DFT results

formula  case  method  remark  mass-weighted displacement ΔQ between the charge states (+1/0) [amu^½ Å]  largest displacement of an atom between the charge states (+1/0) [Å]
baddeleyite-type hafnium oxide  In<sub>Hf</sub>–V<sub>O</sub> center, O site with 3 Hf ligands, mean bond length 2.08 Å, net spin moment 0 μB when the charge is +1 and 1 μB when it is 0  HSE  one charge is never the lowest (negative U)  4.46  0.32